CsCl-type ruthenium aluminide, uniaxial strain ∥ [110]: +2.4%, transverse dimensions constant
functional: PET-MAD-S 1.6 (machine-learned potential)
energy relative to the unstrained cell: 7.838 meV/atom
uniaxial stress, positive in tension: 7.727 GPa

ordered Sn0.25Ge0.625Si0.125 (space group I-42m), (001) in-plane biaxial strain of -2%
functional: DFT-PBEsol
energy relative to the unstrained cell: 7.355 meV/atom
mean in-plane stress, positive in tension: -2.327 GPa